{"compound": "h-boron nitride", "space_group": "P63/mmc, #194", "system": "aluminum replacing boron paired with beryllium replacing boron, at the measured lattice, charge +1, spin 1, about C1 symmetry, nucleus: B with 3 N at 1.42 to 1.44 Å, 3.18 Å from the atom with the most spin", "method": "r2SCAN on HSE06 geometries", "remark": "in a test radical the isotropic part was over 25% off the all-electron value", "isotropic ¹¹B hyperfine coupling a [MHz]": -9.71, "axial ¹¹B hyperfine coupling b (A∥ = a + 2b) [MHz]": -1.31}